Calculated properties

- A-type lanthana, complex of interstitial hydrogen and substitutional germanium on the lanthanum site, charge +1, spin 1/2, about Cs symmetry, nucleus: O with 1 H at 0.98 Å and 5 La at 2.58 to 2.85 Å, 3.28 Å from the atom with the most spin: DD-PBE0 on HSE06 geometries (remark: this charge is never the stable one) isotropic ¹⁷O hyperfine coupling a -14.8 MHz, axial ¹⁷O hyperfine coupling b (A∥ = a + 2b) -3.73 MHz, quadrupole coupling eQVzz/h of ¹⁷O -7.02 MHz, net spin on the atom (in its Voronoi cell) 0.020 electrons
- α-aluminum oxide, substitutional scandium on the aluminum site, charge -1, spin 1/2, about C1 symmetry, nucleus: O with 4 Al at 1.85 to 1.98 Å, 3.31 Å from the atom with the most spin: r2SCAN on HSE06 geometries (remark: in a test radical the isotropic part was over 25% off the all-electron value) isotropic ¹⁷O hyperfine coupling a -27.0 MHz, axial ¹⁷O hyperfine coupling b (A∥ = a + 2b) -1.28 MHz
- zirconium orthosilicate (#141), complex of interstitial hydrogen and substitutional phosphorus on the silicon site, charge -1, spin 1/2, about C1 symmetry, nucleus: O with 1 P at 1.58 Å and 2 Zr at 2.25 to 2.36 Å, 2.36 Å from the atom with the most spin: r2SCAN on HSE06 geometries (remark: this charge is never the stable one; in a test radical the isotropic part was over 25% off the all-electron value) isotropic ¹⁷O hyperfine coupling a -1.11 MHz, axial ¹⁷O hyperfine coupling b (A∥ = a + 2b) -1.24 MHz
- hafnon (hafnium orthosilicate), complex of substitutional nitrogen on the oxygen site and substitutional fluorine on the oxygen site, charge -1, spin 1/2, about Cs symmetry, nucleus: O with 1 Si at 1.66 Å and 2 Hf at 2.14 Å, 2.7 Å from the atom with the most spin: HSE06 hybrid DFT (remark: this charge is never the stable one) isotropic ¹⁷O hyperfine coupling a -81.8 MHz, axial ¹⁷O hyperfine coupling b (A∥ = a + 2b) -11.0 MHz, quadrupole coupling eQVzz/h of ¹⁷O -2.60 MHz, field-gradient asymmetry η 0.89, net spin on the atom (in its Voronoi cell) 0.085 electrons, net s spin on the atom (in its PAW sphere) 0.009 electrons
- β-gallium(III) oxide (#12), complex of substitutional lithium on the gallium site and substitutional iron on the gallium site, charge -1, spin 2, on the Ga site with 4 O at a mean 1.84 Å and the Ga site with 6 O at a mean 2.00 Å, about C1 symmetry, nucleus: O with 3 Ga at 1.86 to 2.07 Å and 1 Fe at 2.12 Å, 2.12 Å from the atom with the most spin: HSE06 hybrid DFT isotropic ¹⁷O hyperfine coupling a -9.83 MHz, axial ¹⁷O hyperfine coupling b (A∥ = a + 2b) -2.62 MHz, quadrupole coupling eQVzz/h of ¹⁷O -2.31 MHz, field-gradient asymmetry η 0.16, net spin on the atom (in its Voronoi cell) 0.049 electrons, net s spin on the atom (in its PAW sphere) 0.005 electrons
- HfZrO4 (Pc), N on O's site next to Sr on Hf's site, polar orthorhombic phase, Hf and Zr in alternate (001) planes, charge +2, spin 1/2, on the O site with 2 Hf and 1 Zr at a mean 2.11 Å, about C1 symmetry, nucleus: O with 1 N at 1.35 Å, 2 Hf at 2.35 Å and 2 Zr at 2.48 to 2.51 Å, 1.35 Å from the atom with the most spin: PBEsol on HSE06 geometries isotropic ¹⁷O hyperfine coupling a -8.81 MHz, axial ¹⁷O hyperfine coupling b (A∥ = a + 2b) -30.2 MHz, quadrupole coupling eQVzz/h of ¹⁷O -10.7 MHz, net spin on the atom (in its Voronoi cell) 0.172 electrons
- m-hafnia, complex of substitutional titanium on the hafnium site and substitutional lutetium on the hafnium site, charge +1, spin 1, about C1 symmetry, nucleus: O with 3 Hf at 2.03 to 2.16 Å, 4.04 Å from the atom with the most spin: PBEsol on HSE06 geometries isotropic ¹⁷O hyperfine coupling a -4.74 MHz, axial ¹⁷O hyperfine coupling b (A∥ = a + 2b) -6.68 MHz, quadrupole coupling eQVzz/h of ¹⁷O -1.37 MHz, net spin on the atom (in its Voronoi cell) 0.100 electrons
- baddeleyite (zirconium dioxide), complex of substitutional nitrogen on the oxygen site and substitutional nitrogen on the oxygen site, charge +1, spin 1/2, on the O site with 3 Zr at a mean 2.09 Å and the O site with 3 Zr at a mean 2.09 Å, about C1 symmetry, nucleus: O with 4 Zr at 2.16 to 2.28 Å, 5.09 Å from the atom with the most spin: DD-PBE0 on HSE06 geometries isotropic ¹⁷O hyperfine coupling a -5.70 MHz, axial ¹⁷O hyperfine coupling b (A∥ = a + 2b) -1.16 MHz, quadrupole coupling eQVzz/h of ¹⁷O -0.87 MHz, net spin on the atom (in its Voronoi cell) 0.007 electrons
- bixbyite indium(III) oxide (#206), complex of substitutional nitrogen on the oxygen site and substitutional magnesium on the indium site, charge +1, spin 1/2, on the In site with 6 O at a mean 2.19 Å, about C1 symmetry, nucleus: O with 4 In at 2.14 to 2.24 Å, 2.72 Å from the atom with the most spin: HSE06 hybrid DFT isotropic ¹⁷O hyperfine coupling a -15.6 MHz, axial ¹⁷O hyperfine coupling b (A∥ = a + 2b) -6.24 MHz, quadrupole coupling eQVzz/h of ¹⁷O 1.72 MHz, field-gradient asymmetry η 0.22, net spin on the atom (in its Voronoi cell) 0.035 electrons, net s spin on the atom (in its PAW sphere) 0.002 electrons
- MgO (Fm-3m), Sc on Mg's site next to Sc on Mg's site, charge 0, spin 1, about D2h symmetry, nucleus: O with 6 Mg at 2.08 to 2.11 Å, 4.7 Å from the atom with the most spin, mean of 2 alike: PBEsol on HSE06 geometries isotropic ¹⁷O hyperfine coupling a -2.77 MHz, axial ¹⁷O hyperfine coupling b (A∥ = a + 2b) -0.12 MHz, quadrupole coupling eQVzz/h of ¹⁷O 0.53 MHz, net spin on the atom (in its Voronoi cell) 0.002 electrons
- tetragonal STO, substitutional silver on the titanium site, charge -2, spin 1/2, about Ci symmetry, nucleus: O with 1 Ti at 1.84 Å, 1 Ag at 2.07 Å and 4 Sr at 2.61 to 2.94 Å, 2.07 Å from the atom with the most spin, mean of 2 alike: PBEsol on HSE06 geometries (remark: some of the distortion may be the host's own) isotropic ¹⁷O hyperfine coupling a -62.6 MHz, axial ¹⁷O hyperfine coupling b (A∥ = a + 2b) -19.7 MHz, quadrupole coupling eQVzz/h of ¹⁷O -3.27 MHz, net spin on the atom (in its Voronoi cell) 0.126 electrons
- rutile (titania), substitutional manganese on the titanium site, charge -1, spin 2, about D2h symmetry, nucleus: O with 3 Ti at 1.95 Å, 4.55 Å from the atom with the most spin, mean of 2 alike: HSE06 hybrid DFT isotropic ¹⁷O hyperfine coupling a -0.20 MHz, axial ¹⁷O hyperfine coupling b (A∥ = a + 2b) -0.19 MHz, quadrupole coupling eQVzz/h of ¹⁷O 1.50 MHz, field-gradient asymmetry η 0.51, net spin on the atom (in its Voronoi cell) 0.002 electrons
- alpha-quartz SiO2 (P3221), Hf on Si's site next to Hf on Si's site, charge -1, spin 1/2, about C1 symmetry, nucleus: O with 2 Hf at 1.93 to 1.97 Å, 1.97 Å from the atom with the most spin: r2SCAN on HSE06 geometries (remark: in a test radical the isotropic part was over 25% off the all-electron value) isotropic ¹⁷O hyperfine coupling a -13.8 MHz, axial ¹⁷O hyperfine coupling b (A∥ = a + 2b) -11.3 MHz
- zinc-blende gallium(III) phosphide (#216), complex of substitutional oxygen on the phosphorus site and substitutional cadmium on the gallium site, charge -1, spin 1/2, about C3v symmetry, nucleus: O with 3 Ga at 2.05 Å and 1 Cd at 2.43 Å, part of the defect, 2.05 Å from the atom with the most spin: PBEsol on HSE06 geometries (remark: this charge is never the stable one; probably depends on the cell's size) isotropic ¹⁷O hyperfine coupling a -349 MHz, axial ¹⁷O hyperfine coupling b (A∥ = a + 2b) -0.62 MHz, quadrupole coupling eQVzz/h of ¹⁷O 3.42 MHz, net spin on the atom (in its Voronoi cell) 0.085 electrons